Task: estimate the r2SCAN result for TiN/1.9-nm HfO2/0.7-nm SiO2 with 2 cap-plane Zr, 3 oxygen-plane N and 4 contact-plane Mo atoms.
Answer: V_th 0.403 V, Q_ch/q 4.26 10¹²/cm² and effective metal work function 4.61 eV

Task: estimate the LDA result for TiC on 1.2 nm HfO2 and 0.5 nm SiO2, oxygen plane with 3 C, contact plane with 4 Hf.
Answer: V_th 0.577 V, Q_ch/q 2.49 10¹²/cm², effective metal work function 4.76 eV and work of separation 9.29 J/m^2